compound & symmetry & theory & density [g cm⁻³] & cohesive energy [eV per atom] \\
\hline
Rb₂LiVO₄ & Fddd & DFT-r2SCAN & 3.41 & 4.75 \\